Q: What does r2SCAN meta-GGA give for pentavanadium octasulfide (C2/m)?
A: The magnetic moment is 0.69 μ_B/atom.

Task: estimate the r2SCAN meta-GGA result for Ni3Fe (P4/mmm).
Answer: magnetic moment 1.23 μ_B/atom
Measurements on Fe0.25Ni0.75 (Pm-3m) find a saturation moment per atom of 1.22 μB (single crystal, 300 K, atomically ordered, volume magnetization).

Q: What does AM05 give for PdPtNi3 intermetallic (Pm)?
A: The magnetic moment is 0.55 μ_B/atom.

Task: estimate the DFT (PBEsol) result for a (110) slab of GdCu2In intermetallic (about 9 Å thick, with Ti for the outermost Gd).
Answer: magnetic moment 0.88 μ_B/atom

Task: estimate the r2SCAN meta-GGA result for Mg2Sc2Co intermetallic (I4/mmm).
Answer: magnetic moment 0.22 μ_B/atom

Task: estimate the r2SCAN meta-GGA result for C2Co2CrFe3Y2 (Fmmm) (remark: doubtful: the cell isn't fully relaxed).
Answer: magnetic moment 1.00 μ_B/atom

Task: estimate the HISS result for the (001) face of ScFe4P2 (scandium iron phosphide) (P4_2/mnm) (8.8 Å film).
Answer: magnetic moment 1.55 μ_B/atom

Q: What does HISS give for the (110) face of CeAgCd2 intermetallic (Fm-3m) (5.0 Å film)?
A: The magnetic moment is 0.26 μ_B/atom.